DFT results

Calculations on tin substituting for zirconium ($\mathrm{Sn_{Zr}}$) in m-zirconia (charge +1, spin 1/2, about C1 symmetry, nucleus: O with 1 Sn at 2.17 Å and 2 Zr at 2.22 to 2.27 Å, with the most spin) with DFT-HSE06 yield a principal ¹⁷O hyperfine value (smallest in size) of 73.0 MHz, a principal ¹⁷O hyperfine value (middle in size) of 75.4 MHz, a principal ¹⁷O hyperfine value (largest in size) of -290 MHz and a core-polarization part of the isotropic ¹⁷O hyperfine coupling of 104 MHz.

With r2SCAN with HSE06 band edges, we obtain for Sn on Te's site in α-TeO2 (space group P41212) (remark: a charge may not be stable; the host's gap may be too narrow) a transition level above valence band (0/-1) of 2.36 eV, a transition level below conduction band (0/-1) of 1.80 eV, a transition level above valence band (-1/-2) of 2.40 eV and a transition level below conduction band (-1/-2) of 1.76 eV.

Calculations on antimony substituting for indium ($\mathrm{Sb_{In}}$) in bixbyite indium oxide (S6-symmetric In site, charge +2, no free-carrier scattering, 1e20 defects/cm³, 300 K, relaxation-time approximation) with r2SCAN + T-matrix and Boltzmann transport (remark: this method missed its lab check on dopants that give free carriers; the defect's scattering is probably a little low) yield a phonon frequency (below which 50% of the heat is carried) of 1.5 THz and a phonon mean free path (below which 50% of the heat is carried) of 120 nm.

Calculations on the band of the torsion of OH bonded to Si (one mode per cell) at the reacting site after the step O-H* + O-Hf(C5H5)(NMe2)2* → (O)2Hf(C5H5)(NMe2)* + HNMe2 (earlier: HfCp(NMe2)3 binds at O-H and loses NMe2 as HNMe2) on amorphous SiO$_{2}$ with 4.1 OH/nm² (1.5 nm² cell) with DFT-PBEsol (remark: such values missed their lab check in r2SCAN+rVV10; one small patch, and a learned potential made the glass; the product may have lower forms) yield a harmonic wavenumber of 854 cm-1.

Calculations on the reaction cyclo[CH(O)CHCHCHCHCH]* + O* → cyclo[CCHCH(O)CHCHCH]* + OH* on Ru(10-15) with rev-vdW-DF2 yield a C-H distance in the transition state (breaking bond) of 1.41 Å, a H-O distance in the transition state (forming bond) of 1.20 Å, a magnitude of the transition state's imaginary frequency (rigid slab) of 1340 cm-1, a net Bader charge on the adsorbate in the transition state of -1.58 e and a zero-point correction to the forward barrier of -0.16 eV.

Calculations on a free-standing α-Al$_{2}$O$_{3}$(10$\bar{1}$0) thin film (corundum, R$\bar{3}$c, 12 cation layers) (indexed on a 4.8 × 4.8 × 13.0 Å cell, with 2 × (O replaced by 2 F) on each face per 62 Å² cell) with r2SCAN on r2SCAN+rVV10 geometries (remark: not checked against measurements) yield a surface energy (mean of both faces, relative to the crystal and free HF and H2O at 0 K) of 1.00 J/m², an energy relative to the bulk α (corundum, R-3c) phase and free HF and H2O at 0 K of 160.1 meV per cation, an energy change from the bare film (per O replaced by 2 F, taking up HF and giving off H2O, negative if favorable) of -2.691 eV and a magnitude of the difference between its faces' vacuum levels of 0.72 eV.

Calculations on the surface step Mo(CH$_{2}$CHCH$_{2}$)* + H* → Mo* + CH$_{3}$CHCH$_{2}$* on the Mo(111) surface with harmonic transition-state theory on rev-vdW-DF2 (remark: this method missed its lab check on barriers; the saddle is only one stage's, and another may be higher; DFT didn't follow the whole path; the saddle is mainly another motion than the bond's breaking) yield a log10 of the forward rate constant in s⁻¹ (200 °C, per site at unit coverages) of -0.6, a log10 of the forward rate constant in s⁻¹ (300 °C, per site at unit coverages) of 2.0, a log10 of the forward rate constant in s⁻¹ (400 °C, per site at unit coverages) of 3.8 and a log10 of the backward rate constant in s⁻¹ (300 °C, per site at unit coverages) of 7.6.

With r2SCAN-D4//ωB97X-D3(BJ), we obtain for the gas-phase dissociative electron attachment e⁻ + C3F8 → i-C3F7⁻ + F (parent molecule: octafluoropropane) (remark: not checked against measurements) a thermochemical threshold energy at 0 K of 2.48 eV.